First-principles data

Co3Al8 in C2/m, No. 12 was studied in SevenNet-0 (machine-learned potential), where its V/N equals 13.4 Å3/atom.
In the lab, bulk ZnSnSb2 (chalcopyrite, I-42d) shows a band gap of 0.4 eV (298 K). Within LDA, the (110) surface of ZnSnSb2 in I-42d (4.4 Å film) is found to have a computed smallest valence-to-conduction band gap at the same k-point of 0.798 eV.
Within PET-OMAD-S (machine-learned potential), a V_As⁰ center in silver arsenide in P63/mmc, No. 194 (24-atom cell, Ag-rich) is found to have a formation energy of 0.97 eV.
Within PET-OMat-S (machine-learned potential), SrAl4(100) in I4/mmm, No. 139 (13.2 Å film) is found to have a specific surface energy of 0.74 J m-2.
IrCoGeSi(100) in P21, No. 4 (9.3 Å film) was studied in r²SCAN, where its computed bandgap energy equals 0.00 eV.
Within SevenNet-0 (machine-learned potential), MgZn2Cd3O6 in Cm is found to have a formation energy per atom of -1.43 eV atom⁻¹.
Within SCAN, Sc3AlN4(11-20) in R-3m, No. 166 (7.8 Å film) is found to have an ionization potential (IP) of 3.50 eV.
Within r²SCAN, the (110) surface of RuNiAl2 in P4/mmm (6.3 Å film) is found to have a density of states N(E) averaged over approximately EF ± 0.2 eV of 0.431 states/eV per atom.
Within PBE, a Hf_Ti center (next to 3 Ge and 7 Si) in Ti2GeSi3 in C2, No. 5 (1 in 12) is found to have a ΔE_sub of 0.26 eV.
In experiments on ZrO2 (monoclinic, P21/c), the mean surface energy is 3.4 J/m² (surface enthalpy, anhydrous surface, averaged over facets, calorimetry on nanoparticles). zirconia(010) in Pnma, No. 62 (4.0 Å film) was studied in rigid-ion Morse (force field), where its specific surface energy equals 0.99 J m-2.
GaAl4P4As(010) in Cm, No. 8 (3.9 Å film) was studied in PBE, where its specific surface energy equals 0.65 J m-2.
KRbAl2Ge2O8 in P3, No. 143 was studied in PBE+D3, where its computed bandgap energy equals 3.76 eV.